Computed values

- InGa2Al2Sb5 [Cm]: DFT-PBE E_f -0.15 eV per atom
- K2Ge2Br3I3 [Cm]: PET-OMat-S (machine-learned potential) E_f -1.03 eV per atom
- LiPdSn2 [Fm-3m, #225]: DFT (LDA) E_f -0.42 eV per atom
- MgCd2ZnSe4 [Amm2]: DFT (r2SCAN) (remark: doubtful: it includes the strain energy of another functional's geometry) E_f -0.94 eV per atom